First-principles data

| formula | symmetry | functional | reflectance (450 nm) [%] | reflectance (550 nm) [%] | reflectance (633 nm) [%] | reflectance (650 nm) [%] |
|---|---|---|---|---|---|---|
| Ti4MoSe4 | I4/m | r2SCAN | 43 | 52 | 52 | 52 |
| CoSbS2 | R-3m | r2SCAN | 58 | 50 | 51 | 51 |
| NbNi6Te2 | I4mm | r2SCAN | 54 | 56 | 59 | 58 |
| Ga6InZn2 | C2/m | r2SCAN | 85 | 85 | 85 | 85 |